| compound | space group | system | theory | remark | result |
|---|---|---|---|---|---|
| alpha-Al2O3 | - | N-Cl pair (N_O–Cl_O), charge +1, spin 1/2, about C1 symmetry, nucleus: O with 4 Al at 1.86 to 1.98 Å, 2.71 Å from the atom with the most spin | HSE06 hybrid DFT | - | isotropic part of the ¹⁷O hyperfine tensor -3.21 MHz; anisotropic part b of the ¹⁷O hyperfine interaction (A∥ = a_iso + 2b) -2.80 MHz; ¹⁷O quadrupolar coupling constant C_Q 2.36 MHz; asymmetry parameter of the electric-field-gradient (EFG) tensor 0.48; atomic spin population (Voronoi partitioning) 0.014 electrons; l = 1 component of the spin population in the atom's PAW sphere 0.012 electrons |
| inward diffusion of F at the stepped Rh(211) surface | - | the most weakly bound atom of an adsorbed layer of 5.6 F atoms/nm² (4 per cell), with the others left on the surface, from its most stable site on the surface to that up to 2.15 Å deep | BEEF-vdW on rescaled rev-vdW-DF2 geometries | not checked against measurements; the saddle leads to a state with a displaced host atom | overall barrier height excluding zero-point energy 4.14 eV |
| wurtzite AlN | - | vacancy-Zr pair (V_N–Zr_Al), charge +1, spin 1/2, about Cs symmetry, nucleus: Al with 4 N at 1.89 to 1.90 Å, 3.19 Å from the atom with the most spin | PBEsol on HSE06 geometries | the isotropic part lacks core polarization | isotropic hyperfine parameter a for ²⁷Al 16.2 MHz; b(²⁷Al) = (A_∥ − A_iso)/2 0.95 MHz |
| 2H-MoS2 | - | Se-C pair (Se_S–C_S), 2H polytype, at the measured lattice, charge 0, C3v symmetry, local vibrational mode: the 3rd highest of 3, mostly of atoms other than the defect's C, 2-fold degenerate, in a phonon gap | HSE06 hybrid DFT | its lab check passed, but had no case like this | wave number within the harmonic approximation 257 1/cm |
| Cl transfer to the surface (SiH3Cl* → SiH3* + Cl*) on the Si-terminated (112) slab of tetragonal WSi2 with a preadsorbed O layer of 12.9 atoms nm⁻² | - | in-plane cell area 1.24 nm² | RPBE//rev-vdW-DF2 | the surface itself rearranges; may include a further rebuilding of the surface | E_a of the reverse step, with the products adsorbed apart as the reference 2.08 eV; E_TS − E(gas-phase reactant) 2.10 eV |
| bare Ru(0001) | - | ordered monolayer of the amine C10H6F17N (R-NH2 → RNH2*, R = 1H,1H,2H,2H-perfluorodecyl), 2.27 molecules per nm², 1 per cell | r²SCAN+rVV10 on rev-vdW-DF2 geometries | not checked against measurements | ΔE_rxn per molecule (vs uncoated surface + gas, negative if favourable) -2.23 eV; Φ_bare 5.16 eV |
| hydroxylated monoclinic HfO2(-111) surface (2.3 terminal OH/nm², 2.3 bridging OH/nm²) | - | C atom (in C7H11NZr; bonded to H, 2 C and Zr; one of 5 alike) of the adsorbed product of the step O-H* + O-Zr(C5H5)(NMe2)2* → (O)2Zr(C5H5)(NMe2)* + HNMe2 (earlier: ZrCp(NMe2)3 binds at O-H and loses NMe2 as HNMe2), adsorbed at an areal density of 0.76/nm² | PBEsol ΔSCF on r²SCAN+rVV10 geometries | not checked against measurements; the product may have lower forms | C 1s binding energy shift with respect to C bonded to H, 2 C and Zr in the free CpZr(NMe2)3 molecule -0.47 eV |
| extra O atom at an interstitial site near the amorphous HfO2/amorphous SiO2 interface | - | in a-SiO2, 5.0 Å from interface 1, nearest neighbours 1 O + 1 Si (q = 0) and 2 Si (q = -2) | HSE06 hybrid DFT | one site in one model | net magnetic moment (spin only) in charge state -1 1 μB; length of the shortest bond formed by the O atom, with Si, charge state -1 1.644 Å; IAO charge of the O atom, charge state -1 -0.56 e; largest Hirshfeld-projected spin on any one atom, an O atom, charge state -1 0.80 μB |
| layer of SiO2 on top of Si3N4 | - | Si atom (bonded to 4 O at 1.66 to 1.79 Å and 1 N at 1.71 Å; bonded to the added O; 0.2 Å into the amorphous SiO2 from the interface) at interstitial O (charge -2; 0.8 Å into the amorphous SiO2 from the interface) in a stack | HSE06 ΔSCF | atoms' shifts narrowly missed their lab check; one small model of the interface; atoms move off their sites; the frozen core made Si's shifts 12% too large in test molecules | XPS binding-energy shift of Si 2p from the same atom's defect-free value -2.07 eV |
| hexagonal La2O3 | P-3m1 | Ge-Ge pair (Ge_La–Ge_La), charge -1, spin 1/2, about C1 symmetry, nucleus: O with 1 Ge at 1.82 Å and 3 La at 2.55 to 2.63 Å, 1.82 Å from the atom with the most spin | HSE06 hybrid DFT | this charge is never the stable one | l = 1 component of the spin population in the atom's PAW sphere 0.074 electrons |
| N on O's site in amorphous InGaZnO4 | - | at an O site originally bonded to Ga at 1.92 Å, Zn at 2.00 Å, Ga at 2.11 Å, In at 2.25 Å | HISS | a learned potential made the glass; not checked against measurements, and a related check on crystals missed; one site in one model; includes a lasting rearrangement of the glass | reaction energy E_r for occupying the vacant O site from ½N2 (charge state going from 0 to -1, electron chemical potential at the CBM, negative if downhill) -1.57 eV; reaction energy E_r for occupying the vacant O site from ½N2 (charge state going from +2 to -1, electron chemical potential at the CBM, negative if downhill) -1.84 eV |
| HfF4 (amorphous) | - | reaction Hf(NMe2)3* + F* + Ga(NMe2)3(g) → Hf(NMe2)4* + GaF(NMe2)2(g) at a top Hf atom (originally bonded to 6 F), surface area of 1.39 nm² per cell | RPBE//r²SCAN+rVV10 | not checked against measurements; a state may be metastable; one site of one small amorphous model | reaction energy of the ligand's uptake -0.13 eV |
| rutile TiO2(110), clean surface | - | reaction MeOH → OMe* + H* (dissociative adsorption), A = 1.15 nm² per surface cell | transition-state theory on ωB97M-V//r²SCAN+rVV10 | r2SCAN+rVV10 missed its lab check on barriers; sensitive to the slab's thickness | log₁₀ of the first-order rate constant for reaction from the adsorbed state, in s⁻¹, at 100 °C 10.3; log₁₀ of the first-order rate constant for reaction from the adsorbed state, in s⁻¹, at 200 °C 10.8; log₁₀ of the first-order rate constant for reaction from the adsorbed state, in s⁻¹, at 300 °C 11.1; log₁₀ of the first-order rate constant for reaction from the adsorbed state, in s⁻¹, at 400 °C 11.3 |
| Zn-doped monoclinic Hf0.5Zr0.5O2 (P21/c) with Zn on 3.12% of cation sites and charge-compensating vacancies on 1.56% of O sites | - | +2% biaxial strain relative to the polar phase's (111) plane, lowest-energy orientation for this phase, one Zr16Hf15ZnO63 SQS cell | r2SCAN meta-GGA | not checked against measurements | smallest of the three pseudocubic lattice parameters 4.974 Å; intermediate pseudocubic lattice constant 5.134 Å; long-axis lattice parameter of the pseudocubic cell 5.328 Å |
| decomposition of Si3H8* into SiH3SiHSiH3* and H* over Si-terminated C54 TiSi2(111) with CH3 preadsorbed at 10.3 × 10¹⁴ cm⁻² | - | in-plane cell area 1.36 nm² | rev-vdW-DF2 | this method missed its lab check on clean surfaces' barriers; the layer has a lower arrangement that the search missed; the surface itself rearranges; the layer rearranges into a lower form than its reference; may include a further rebuilding of the surface; the barrier may be too low, as DFT didn't follow the whole path | E_TS − E(gas-phase reactant) 1.19 eV |
| amorphous 2:1:3 indium-gallium-zinc oxide | - | In atom (bonded to 6 O at 2.09 to 2.52 Å), defect-free, melt-quenched sample 3 | r²SCAN with semicore states | such values missed their lab check, which had only other elements; a learned potential made the glass | ¹¹⁵In quadrupolar coupling constant C_Q 230 MHz |
| distorted cubic TaN(100) without adsorbates | - | Ge atom (in Cl2Ge; bonded to 2 Cl, and to Ta of the surface) of reacted GeCl4 (split into Cl2Ge (on Ta) and 2 × Cl (on Ta)), adsorbed at an areal density of 0.65/nm² | PBEsol ΔSCF on r²SCAN+rVV10 geometries | its lab check passed, but had no case like this; the thin slab distorts; the surface is metastable, as it has a lower form; the slab is probably too thin, so it may be 0.4 eV off; a 3p hole stands in for the 3d one; other products may be lower | Ge 3d5/2 core-level binding energy (CLBE, Fermi-level reference, aligned to one measured peak) 29.54 eV |
| Pt | Fm-3m | Br interstitial (Br_i), p(HBr) = p(H2) = 1 bar, assuming no compound formation | PBEsol on rescaled r²SCAN geometries | not checked against measurements; run without spin, though r2SCAN would give the crystal moments; the small cell strains the interstitial, raising its energy | log10 of the bromine solubility (atoms per host atom) at 100 °C -106.0; log10 of the bromine solubility (atoms per host atom) at 400 °C -61.2; log10 of the bromine solubility (atoms per host atom) at 800 °C -40.3 |
| α-quartz SiO2 | P3_221 | O-Hf pair (O_i–Hf_Si), ground-state configuration in each charge state | HSE06 hybrid DFT | the supercell may bias an open shell's anisotropy; not checked against measurements | lowest diagonal component of the elastic dipole tensor in its principal axes, for charge state -1 and a Fermi level at the valence band edge (positive if it swells the crystal) 1.8 eV; intermediate principal double-force moment of the defect (elastic dipole, positive = expansive), charge -1, Fermi level at the top of the valence band 7.2 eV; largest principal elastic dipole component, q = -1, Fermi level referenced to and set at the VBM (positive sign for lattice dilation) 10.5 eV |
| NiSi2 | Fm-3m | Re hopping between interstitial positions | r2SCAN meta-GGA | - | rhenium Bader net charge in the minimum-energy state -0.61 e; magnetic moment of Re in the lowest-energy state 0 μB; defect relaxation volume in the ground state 13.2 Å³; shortest Re-Si distance in the lowest-energy state 2.48 Å; shortest Re-Ni distance in the lowest-energy state 2.73 Å |
| clean Al(111) surface | - | Cl atom (in Cl3W; bonded to W, and to Al of the surface; one of 3 alike) of the adsorbed product of the step WCl4* → WCl3* + Cl* (earlier: WCl5 dissociates at its bond to Cl), adsorbed at an areal density of 0.91/nm² | RPBE ΔSCF on r²SCAN+rVV10 geometries | not checked against measurements; the product may have lower forms | Cl 2p3/2 binding energy shift relative to Cl bonded to H in gas-phase HCl (work function of the adsorbate-free surface added) -4.43 eV |
| H2S oxidative addition at the (acac)Rh fragment to form (acac)RhH(SH) in the gas phase | - | acac: acetylacetonate | CCSD(T)//ωB97X-D3(BJ) | the same calculation in ωB97M-V missed its lab check on transition metals' reaction enthalpies; a ground state's spin is unsure | enthalpy change of the reaction at 298 K -166.7 kJ/mol |
| (2×1)-reconstructed Si0.5Ge0.5(100) with each dimer atom capped by a single Cl | - | C atom (in C8H24HfN4; bonded to 3 H and N; C-N 1.48 Å; one of 2 alike) of reacted Hf(NMe2)4 (turned into C8H24ClHfN4 (with Cl from the slab, on Si)), adsorbed at an areal density of 0.82/nm² | r²SCAN on r²SCAN+rVV10 geometries | one random arrangement of the alloy; other products may be lower | initial-state Bader charge of C (no core hole) 0.24 e; final-state Bader charge of C, including the core-hole charge -0.81 e; Bader electrons gained by the adsorbate upon core-hole creation (overestimates the charge transfer) 0.17; peak-to-peak variation of the initial-state carbon 1s shift among like atoms 0.18 eV |
| short-circuited W(110)/wurtzite Al0.67Sc0.33N(0001)/W(110) capacitor | - | 8 cation planes thick, ordered alloy with zigzag chains of the rarer cation, bcc W strained to fit the film, abrupt single-domain model, with 2/3 N added for each outermost cation at its top interface, polarized away from the top interface | RPBE on r²SCAN+rVV10 geometries | not checked against measurements; an electrode reconstructed | out-of-plane electric field E_film (negative if opposed to the polarization P) -2.5 MV/cm |